Within r2SCAN+rVV10, orthorhombic Be2 Mg1 Se3 [Cmc21] is found to have a volume of 20 Å^3/atom.
ilmenite-type ZnTiO3 [R-3] was studied in G₀W₀@r2SCAN, where its calculated direct–fundamental quasiparticle gap difference (G₀W₀, electron–hole interaction neglected) equals 0.02 eV.
Within the study of adsorption in HSE06+D4 (starting from r2SCAN's structures), ε1-Cu3Ge(0 0 1) surface is found to have a sulfur adsorption energy E_ads at the HSE06-D4 level of -0.95 eV.
orthorhombic B3 Co1 Mo3 [Cmcm] was studied in r2SCAN, where its elastic shear modulus equals 208 GPa and its Young's modulus equals 516 GPa.
Within r2SCAN, Sr3AsN [Pm-3m] is found to have a theoretical density of 4.44 g/cm³, an E_compound − E_competing phases of 29 meV atom⁻¹ and an atomisation energy per atom of 3.68 eV atom⁻¹.
Within PBEsol, hexagonal Ga1 N3 Zr4(10-10) surface [P63/mmc] is found to have a work function of 3.2 eV.
Sc5Ti3N8 [R-3m] was studied in r2SCAN+rVV10, where its formation energy per atom equals -2.2 eV atom⁻¹.
In the lab, B12 Mg1 (phase not stated) shows a formation enthalpy of -0.1768 eV/atom (298 K). cubic B12 Mg1 [Fm-3m] was studied in r2SCAN+rVV10, where its formation energy per atom equals 0.0 eV atom⁻¹.
orthorhombic CuC4H4O4·H2O [Pmn21] was studied in r2SCAN+U+rVV10, where its formation energy per atom equals -0.8 eV atom⁻¹.
monoclinic Cd1 P4(1 0 0) surface [P21/c] was studied in r2SCAN (remark: on (100), C next to Cd, H to Cd and P), where its r2SCAN E_act for CH4_ads dissociation equals 2.07 eV, its activation barrier Ea for dissociative adsorption of CH4(g) calculated with the r2SCAN functional equals 1.952 eV and its r2SCAN TS energy for CH4 dissociation relative to the gas-phase molecule and clean surface equals 1.95 eV.
Within r2SCAN, cubic As1 Mg3 Rh4 [Im-3m] is found to have a magnetic moment of 0.0 μB/atom.
The (010) surface of Ca2AuGa5 [Cmcm] was studied in r2SCAN, where its r2SCAN E_ads(H2, molecular) equals -0.12 eV.
3R-CuAlO2 was studied in a fit to the RPA's screening (on r2SCAN's bands), where its inverse screening radius equals 1.40 Å⁻¹.
hexagonal Bi2 O9 Si3 [P63/m] was studied in r2SCANh, where its volume equals 14 Å^3/atom.
triclinic Ca1 Hf7 O15 [P1] was studied in r2SCAN, where its bulk modulus K equals 185 GPa.
The (110) surface of AgHg2BSe4 [I-4] was studied in r2SCAN+rVV10, where its E_surf equals 0.5 J/m2.
Within r2SCAN+rVV10, rhombohedral Br1 Hf1(0001) surface [R-3m] is found to have a work function of 3.0 eV.
Within r2SCAN+D4, monoclinic Ag1 Ga1 P2 S6 [C2] is found to have a magnetic moment of 0.0 μB/atom.
Within the study of adsorption in HSE06+D4 (starting from r2SCAN+rVV10's structures), orthorhombic Mo1 Rb2 Se4(0 0 1) surface [Pnma] is found to have a hydrogen adsorption energy E_ads at the HSE06-D4 level of 0.50 eV.
rhombohedral As1 Cd1 In1 S1 [R3m] was studied in HSE06 with spin-orbit coupling where it matters, at 300 K, where its valence-band DOS effective mass md* from HSE06 equals 0.36 m₀.
Within r2SCAN+rVV10, CrGe3S8F48 [C2/m] is found to have a theoretical density of 2.87 g/cm³, an E_compound − E_competing phases of 24 meV atom⁻¹ and an atomisation energy per atom of 3.49 eV atom⁻¹.
Within r2SCAN+U, triclinic Fe6 La1 Mo6 O36 Sr11 [P1] is found to have a volume of 12 Å^3/atom.
monoclinic Sr2ScSbO6 was studied in r2SCAN, where its depth of the electron polaron state below the conduction band minimum equals 2.10 eV, its electron self-trapping energy equals 0.66 eV and its energy gain from electron self-localization on a metal or metalloid atom equals 0.66 eV.
Within r2SCAN, orthorhombic Ag1 Ca2 Ga1 [Amm2] is found to have a formation energy per atom of -0.4 eV atom⁻¹.